GGA-PBEsol predicts that tetragonal InYOSe$_{2}$ (P4/nmm) has a bulk modulus K of 77 GPa.

MACE-MPA-0 (machine-learned potential) predicts that orthorhombic BiAg$_{3}$O$_{4}$ (Aem2) (remark: doubtful) has a bulk modulus K of 47 GPa.

HSE06 gives tetragonal Ga$_{2}$Ir$_{3}$Ta (P4/mmm) (at 5 GPa) a bulk modulus K of 298 GPa.

PET-OMat-S (machine-learned potential) predicts that monoclinic Al$_{4}$CuRu (C2/m) (remark: doubtful: it relaxed to a cell whose proportions differ from the given one's by over 8%) has a bulk modulus K of 121 GPa.

HSE06 gives 2H-InAgO2 (P63/mmc) a bulk modulus K of 122 GPa.

GGA-PBEsol gives BaAu2HfSe4 (I222) a bulk modulus K of 33 GPa.

LDA predicts that γ-PdCl$_{2}$ has a bulk modulus K of 37 GPa.

r²SCAN gives tetragonal AlAu$_{6}$Zr (P4/mmm) a bulk modulus K of 147 GPa.

SevenNet-l3i5 (machine-learned potential) predicts that orthorhombic ordered Ba$_{0.5}$Sr$_{0.5}$Pb$_{2}$O$_{3}$ (Amm2) has a bulk modulus K of 35 GPa.

PET-OMat-S (machine-learned potential) gives Ti2Si2WC5 (P3m1) a bulk modulus K of 179 GPa.

SevenNet-l3i5 (machine-learned potential) predicts that cubic Cu$_{4}$RhNb (F$\bar{4}$3m) has a bulk modulus K of 195 GPa.

MACE-MPA-0 (machine-learned potential) predicts that TiCrPd4 (C2/m) (remark: not the ground state) has a bulk modulus K of 146 GPa.

MACE-MPA-0 (machine-learned potential) predicts that tetragonal MoHf$_{4}$CN$_{4}$ (I4mm) has a bulk modulus K of 294 GPa.

LDA predicts that trigonal Ga$_{2}$Cr$_{2}$Se$_{5}$ (P$\bar{3}$m1) has a bulk modulus K of 41 GPa.

PET-OMat-S (machine-learned potential) gives hexagonal Ta$_{3}$Hf$_{3}$GeSi$_{2}$ (P$\bar{6}$2m) a bulk modulus K of 167 GPa.

GGA-PBEsol gives tetragonal InPt$_{6}$Co (P4/mmm) (remark: not the ground state) a bulk modulus K of 244 GPa.

GGA-PBEsol gives cubic SnCo (Pm$\bar{3}$m) a bulk modulus K of 137 GPa.

SevenNet-l3i5 (machine-learned potential) gives trigonal Lu$_{3}$As$_{2}$Se (P$\bar{3}$m1) a bulk modulus K of 77 GPa.

PET-OMat-S (machine-learned potential) predicts that BaLaFeSnO6 (Pc) (on the lattice of SrLaFeSnO6) has a bulk modulus K of 170 GPa.

r²SCAN gives tetragonal CdPt$_{5}$Si (P4/mmm) a bulk modulus K of 213 GPa.

PET-OMAD-S (machine-learned potential) gives Ba2TlVO6 (R-3) (remark: doubtful: the cell is unstable against strain in DFT) a bulk modulus K of 135 GPa.

PET-OMat-S (machine-learned potential) predicts that Ni3Sn (I4/mmm) has a bulk modulus K of 163 GPa.

optPBE-vdW gives ZrFeCoGa (F-43m) a bulk modulus K of 170 GPa.

MACE-MPA-0 (machine-learned potential) gives PtNi2Si6 (I4/mmm) a bulk modulus K of 149 GPa.